Simulation summary

Q: What does r²SCAN give for Sc5Mg2Pd2Ag (P4/mbm)?
A: The unscreened plasma energy of free electrons is 2.82 eV, the least unscreened plasma energy over polarisations is 2.33 eV, the lowest plasmon is 11.61 eV, the plasmonic quality −ε1/ε2 at 633 nm is 0.27, the sunlight absorbed by an opaque piece is 41 % and the daylight through a 10 nm film is 32 %.

Task: estimate the r²SCAN result for Mg3PtIn3 (P63/mmc).
Answer: mean Bader charge (Mg) 1.50 e, mean Bader charge (Pt) -3.43 e and mean Bader charge (In) -0.35 e

Task: estimate the HSE result for CoHf6Cl15 (Im-3m).
Answer: calculated least direct gap 2.09 eV, calculated band gap with spin-orbit coupling 1.97 eV and calculated least direct gap with spin-orbit coupling 1.97 eV

Task: estimate the r²SCAN result for the Mössbauer hyperfine parameters of 119Sn in orthorhombic Ca3Pd2Sn7 (#65).
Answer: mean isomer shift against CaSnO3 or SnO2 2.20 mm/s

Q: What does r²SCAN give for tetragonal Mg5Au4Zn4 (#87)?
A: The mean Bader charge (Mg) is 1.57 e, the mean Bader charge (Au) is -2.11 e and the mean Bader charge (Zn) is 0.14 e.

Task: estimate the r2SCAN+rVV10 result for monoclinic La6SiP2Se3 (#12).
Answer: mean interband ε2 from 800 to 2500 nm 2.8

Task: estimate the r2SCAN+U result for FeV(PO4)2 (P1).
Answer: mean Bader basin volume (Fe) 7.6 Å³, mean Bader basin volume (V) 8.6 Å³, mean Bader basin volume (P) 2.8 Å³ and mean Bader basin volume (O) 14.9 Å³

Task: estimate the r²SCAN result for La3Co2Al3 (C2/m).
Answer: reflectance (450 nm) 55 %, reflectance (550 nm) 53 %, reflectance (633 nm) 55 % and reflectance (650 nm) 55 %